First-principles data

Calculations on Sn<sub>16</sub>Cu<sub>47</sub>Li (Cm) with r²SCAN yield an average volume per atom of 14.1 Å3/atom.
With PBE0, we obtain for Hf<sub>8</sub>MnZn<sub>7</sub>F<sub>48</sub> (R-3) a computed VBM–CBM gap of 6.56 eV.
With r2SCAN+rVV10, we obtain for Zr<sub>2</sub>Mg (R-3m) a B<sub>0</sub> of 73 GPa.
Calculations on MoTi<sub>5</sub>N<sub>6</sub> (C2/m) with GGA-PBEsol yield a ΔH<sub>f</sub> of -1.67 eV atom⁻¹.
Calculations on Sn<sub>2</sub>Te<sub>5</sub>(100) (C2/m) with r2SCAN+rVV10 yield a surface energy of 0.19 J/m2.
Calculations on PSe (Pbcn) with HSE yield a computed minimum direct band gap of 1.70 eV.
With r²SCAN, we obtain for Ni<sub>12</sub>FeTi<sub>3</sub> (P-6m2) a maximum local magnetic moment of 3.35 μ_B, a magnetization of 0.35 T, a Fermi-level spin polarization magnitude of 74 % and an energy advantage of parallel spin alignment over the best alternative arrangement of 16 meV per magnetic atom.
Calculations on phosphorus in an interstitial position (P<sub>i</sub>) in TaBiO<sub>4</sub> (P-1) with r2SCAN, against HSE06's band edges yield a donor level below the CBM of 1.21 eV and a depth of the deepest CTL from the closest band edge of 1.27 eV.
Calculations on LiCuIn2Te4 (I-4) with HSEsol yield a computed VBM–CBM gap of 1.59 eV.
With r²SCAN, we obtain for NiCeC<sub>2</sub> (Amm2) (remark: the magnetic order is undecided) a magnetic moment per atom of 0.00 μB per atom.
Calculations on AlBiTeO<sub>6</sub> (P-31c) with HSE yield a computed VBM–CBM gap of 3.88 eV.
With HSE, we obtain for SnZnBaS<sub>4</sub> (Fdd2) a computed VBM–CBM gap of 3.42 eV. When it is measured, the band gap is 3.25 eV (orthorhombic).